Simulation summary

orthorhombic calcium iridate (CaIrO₃) [Cmcm], point defect In_Ir, 1 in 6
functional: r2SCAN+rVV10
remark: doubtful: it includes the strain energy of another functional's geometry
substitution energy: -1.6 eV